antifluorite lithium sulphide
functional: PBEsol+D3(BJ)
formation energy per atom: -1.46 eV per atom
expt.: formation enthalpy = -446.6 kJ/mol (298 K)

IrNi<sub>3</sub>Se<sub>8</sub> (iridium nickel selenide) in P-3m1, no. 164, 2D sheet, 1-layer slab
functional: rVV10
formation energy per atom: -0.09 eV per atom